Q: What does r²SCAN with independent particles and HSE06's gap, where absorption reaches 1 per μm give for CaFe2O4-type SrY2O4 (gap: HSE06, wavelength: 589, thickness: 500) (remark: 0.65 eV above the gap)?
A: The threshold energy hν for an absorption coefficient of 1 per micron is 5.99 eV.

Q: What does r²SCAN with independent particles and HSE06's gap, where absorption reaches 1 per μm give for Ba2HfTiO6 (P4/mmm) (gap: HSE06, wavelength: 193, thickness: 500) (remark: by direct transitions alone, 0.16 eV above the indirect gap)?
A: The threshold energy hν for an absorption coefficient of 1 per micron is 4.02 eV.

Task: estimate the r²SCAN+rVV10 with independent particles and HSE06's gap, where absorption reaches 1 per μm result for monoclinic Ag2CdSnTe3S (Cm).
Answer: threshold energy hν for an absorption coefficient of 1 per micron 0.72 eV

Task: estimate the r²SCAN with independent particles and HSE06's gap, where absorption reaches 1 per μm result for ZnAl2O4 spinel (Fd-3m).
Answer: threshold energy hν for an absorption coefficient of 1 per micron 5.99 eV

Task: estimate the r²SCAN with independent particles and HSE06's gap, where absorption reaches 1 per μm result for tetragonal Sc2WO6 (P42/mnm) (remark: 0.46 eV above the gap).
Answer: threshold energy hν for an absorption coefficient of 1 per micron 4.41 eV

Task: estimate the r²SCAN+rVV10 with independent particles and HSE06's gap, where absorption reaches 1 per μm result for monoclinic AgMgInSe3 (Cm) (remark: by direct transitions alone, 0.17 eV above the indirect gap).
Answer: threshold energy hν for an absorption coefficient of 1 per micron 1.38 eV

Q: What does r²SCAN with independent particles and HSE06's gap, where absorption reaches 1 per μm give for kesterite Ag2ZnGeS4 (I-4)?
A: The threshold energy hν for an absorption coefficient of 1 per micron is 2.29 eV.

Q: What does r²SCAN+rVV10 with independent particles and HSE06's gap, where absorption reaches 1 per μm give for chalcopyrite AgGaS2 (I-42d)?
A: The threshold energy hν for an absorption coefficient of 1 per micron is 2.43 eV.

Q: What does r²SCAN+U with independent particles and r²SCAN+U's gap, where absorption reaches 1 per μm give for orthorhombic NaCaMnO4 (Cmcm) (remark: by direct transitions alone, 0.15 eV above the indirect gap)?
A: The threshold energy hν for an absorption coefficient of 1 per micron is 2.33 eV.

Task: estimate the r²SCAN+U with independent particles and r²SCAN+U's gap, where absorption reaches 1 per μm result for SrCu2O3 (Cmmm) (remark: by direct transitions alone, 0.44 eV above the indirect gap).
Answer: threshold energy hν for an absorption coefficient of 1 per micron 1.97 eV

Task: estimate the r²SCAN+U with independent particles and r²SCAN+U's gap, where absorption reaches 1 per μm result for wolframite-type MnMoO4 (remark: by direct transitions alone, 0.16 eV above the indirect gap).
Answer: threshold energy hν for an absorption coefficient of 1 per micron 1.96 eV

Q: What does r²SCAN with independent particles and r²SCANh's gap, where absorption reaches 1 per μm give for tetragonal BaSr3Ti4O12 (P4/mmm) (gap: own, wavelength: 589, thickness: 500) (remark: by direct transitions alone, 0.33 eV above the indirect gap)?
A: The threshold energy hν for an absorption coefficient of 1 per micron is 3.40 eV.

Task: estimate the r²SCAN with independent particles and HSE06's gap, where absorption reaches 1 per μm result for β-Ge3N4 (P63/m) (remark: 0.35 eV above the gap).
Answer: threshold energy hν for an absorption coefficient of 1 per micron 4.10 eV

Task: estimate the r²SCAN with independent particles and HSE06's gap, where absorption reaches 1 per μm result for Mg2PN3 (Cmc21) (remark: by direct transitions alone, 0.90 eV above the indirect gap).
Answer: threshold energy hν for an absorption coefficient of 1 per micron 5.99 eV

Task: estimate the r²SCAN with independent particles and HSE06's gap, where absorption reaches 1 per μm result for orthorhombic Nd3NSe3 (Pnma) (remark: 0.48 eV above the gap).
Answer: threshold energy hν for an absorption coefficient of 1 per micron 2.18 eV

Q: What does r²SCAN with independent particles and HSE06's gap, where absorption reaches 1 per μm give for monoclinic BaZnGaF7 (P21/c) (gap: HSE06, wavelength: 589, thickness: 500) (remark: 0.97 eV above the gap)?
A: The threshold energy hν for an absorption coefficient of 1 per micron is 8.48 eV.

Q: What does r²SCAN with independent particles and HSE06's gap, where absorption reaches 1 per μm give for monoclinic CuNpS2 (P21/c)?
A: The threshold energy hν for an absorption coefficient of 1 per micron is 1.73 eV.

Q: What does r²SCAN with independent particles and HSE06's gap, where absorption reaches 1 per μm give for trigonal InAlS2 (P3m1) (remark: by direct transitions alone, 0.35 eV above the indirect gap)?
A: The threshold energy hν for an absorption coefficient of 1 per micron is 1.73 eV.

Task: estimate the r²SCAN with independent particles and HSEsol's gap, where absorption reaches 1 per μm result for GeTe3 (P21/c) (gap: own, wavelength: 589, thickness: 500) (remark: by direct transitions alone, 0.21 eV above the indirect gap).
Answer: threshold energy hν for an absorption coefficient of 1 per micron 0.88 eV

Q: What does r²SCAN with independent particles and HSE06's gap, where absorption reaches 1 per μm give for orthorhombic NdGaO3 (gap: HSE06, wavelength: 589, thickness: 500) (remark: by direct transitions alone, 0.11 eV above the indirect gap)?
A: The threshold energy hν for an absorption coefficient of 1 per micron is 5.71 eV.

Q: What does r²SCAN+U with independent particles and r²SCAN+U's gap, where absorption reaches 1 per μm give for pyrophanite (MnTiO3) (R-3) (remark: by direct transitions alone, 0.06 eV above the indirect gap)?
A: The threshold energy hν for an absorption coefficient of 1 per micron is 2.70 eV.

Task: estimate the r²SCAN with independent particles and HSE06's gap, where absorption reaches 1 per μm result for Na2ThF6 (P321) (gap: HSE06, wavelength: 150, thickness: 500) (remark: by direct transitions alone, 0.16 eV above the indirect gap).
Answer: threshold energy hν for an absorption coefficient of 1 per micron 9.24 eV

Task: estimate the r²SCAN with independent particles and HSE06's gap, where absorption reaches 1 per μm result for monoclinic AlNbO4 (gap: HSE06, wavelength: 589, thickness: 500) (remark: by direct transitions alone, 0.25 eV above the indirect gap).
Answer: threshold energy hν for an absorption coefficient of 1 per micron 5.37 eV

Q: What does r²SCAN with independent particles and HSE06's gap, where absorption reaches 1 per μm give for AgIn5Se8 (P-42m) (remark: by direct transitions alone, 0.13 eV above the indirect gap)?
A: The threshold energy hν for an absorption coefficient of 1 per micron is 1.31 eV.

Task: estimate the an independent-particle absorption spectrum (r²SCAN, shifted to HSE06's gap) result for orthorhombic DyAsTe (Pnma) (remark: by direct transitions alone, 0.12 eV above the indirect gap).
Answer: threshold energy hν for an absorption coefficient of 1 per micron 0.70 eV

Task: estimate the r²SCAN with independent particles and HSE06's gap, where absorption reaches 1 per μm result for triclinic Ba3Ga4O9 (P-1) (gap: HSE06, wavelength: 589, thickness: 500) (remark: by direct transitions alone, 0.25 eV above the indirect gap).
Answer: threshold energy hν for an absorption coefficient of 1 per micron 5.03 eV

Task: estimate the r²SCAN+U with independent particles and r²SCAN+U's gap, where absorption reaches 1 per μm result for wolframite-type NiWO4 (remark: by direct transitions alone, 0.19 eV above the indirect gap).
Answer: threshold energy hν for an absorption coefficient of 1 per micron 3.34 eV

Q: What does r²SCAN+rVV10 with independent particles and HSE06's gap, where absorption reaches 1 per μm give for α-BaZn2As2 (Pnma) (remark: 0.72 eV above the gap)?
A: The threshold energy hν for an absorption coefficient of 1 per micron is 1.45 eV.

Q: What does r²SCAN+U with independent particles and r²SCAN+U's gap, where absorption reaches 1 per μm give for monoclinic Cu2VO3(AsO4) (Cm) (remark: by direct transitions alone, 0.19 eV above the indirect gap)?
A: The threshold energy hν for an absorption coefficient of 1 per micron is 2.35 eV.

Task: estimate the r²SCAN+D4 with independent particles and HSE06's gap, where absorption reaches 1 per μm result for tetradymite-type Sb2Te2Se (R-3m) (remark: 0.36 eV above the gap).
Answer: threshold energy hν for an absorption coefficient of 1 per micron 0.75 eV

Task: estimate the r²SCAN with independent particles and HSE06's gap, where absorption reaches 1 per μm result for TiNb3O6 (R-3) (gap: HSE06, wavelength: 589, thickness: 500) (remark: by direct transitions alone, 0.17 eV above the indirect gap).
Answer: threshold energy hν for an absorption coefficient of 1 per micron 1.54 eV

Q: What does r²SCAN with independent particles and HSE06's gap, where absorption reaches 1 per μm give for trigonal GaGeO3 (P-31m) (gap: HSE06, wavelength: 220, thickness: 500) (remark: by direct transitions alone, 0.12 eV above the indirect gap)?
A: The threshold energy hν for an absorption coefficient of 1 per micron is 4.03 eV.